* In-Ga-Zn oxide (amorphous, 1:4:1 metal atomic ratio), Ga atom (bonded to 4 O; 3.57 Å from the defect) at an O vacancy holding two H (charge +2; as one H on metal and a hydroxyl; the missing O was bonded to 2 Ga and 1 Zn; nearest metals Ga at 1.8 Å, Ga at 1.9 Å, Zn at 2.6 Å, Ga at 2.9 Å and Ga at 3.7 Å): HSE06 on r²SCAN geometries (remark: such values missed their lab check; a learned potential made the glass) quadrupole coupling C_Q of ⁷¹Ga 19.6 MHz
* amorphous indium gallium oxide with an atomic In:Ga ratio of 1:5, Ga atom (bonded to 4 O; 2.66 Å from the defect) at an O vacancy holding two H (charge 0; as two H on metals; the missing O was bonded to 3 Ga; nearest metals Ga at 1.9 Å, Ga at 1.9 Å, Ga at 2.1 Å, Ga at 3.1 Å and Ga at 3.6 Å): HSE06 on r²SCAN geometries (remark: such values missed their lab check; a learned potential made the glass) quadrupole coupling C_Q of ⁷¹Ga -16.1 MHz
* amorphous indium gallium oxide with an atomic In:Ga ratio of 1:2, Ga atom (bonded to 4 O at 1.81 to 1.89 Å), defect-free, melt-quenched sample 4: r2SCAN meta-GGA (remark: such values missed their lab check; a learned potential made the glass) quadrupole coupling C_Q of ⁷¹Ga -12.2 MHz, field-gradient asymmetry η 0.38
* amorphous gallium zinc oxide with an atomic Ga:Zn ratio of 2:1, Ga atom (bonded to 5 O; 3.60 Å from the defect) at an O vacancy holding one H (charge +1; as H on metal; the missing O was bonded to 2 Ga and 1 Zn; nearest metals Ga at 1.7 Å, Zn at 1.8 Å, Ga at 3.0 Å, Zn at 3.3 Å and Ga at 3.5 Å): r2SCAN meta-GGA (remark: such values missed their lab check; a learned potential made the glass; the sign means little, as η is near 1) quadrupole coupling C_Q of ⁷¹Ga -11.3 MHz, field-gradient asymmetry η 0.99
* amorphous form of Ga2O3, Ga atom (bonded to 4 O at 1.76 to 1.91 Å), defect-free, melt-quenched sample 5: HSE06 on r²SCAN geometries (remark: such values missed their lab check; a learned potential made the glass) quadrupole coupling C_Q of ⁷¹Ga -25.8 MHz